| Compound | Case | Functional | Remark | Isotropic part of the ²⁹Si hyperfine tensor [MHz] | b(²⁹Si) (A∥ = a + 2b) [MHz] |
|---|---|---|---|---|---|
| 3C-silicon carbide | manganese replacing silicon, 3C polytype, charge 0, spin 3/2, about Cs symmetry, nucleus: Si with 4 C at 1.88 to 1.89 Å, 3.08 Å from the atom with the most spin, mean of 2 alike | PBEsol on HSE06 geometries | the isotropic part lacks core polarization | -9.12 | -0.79 |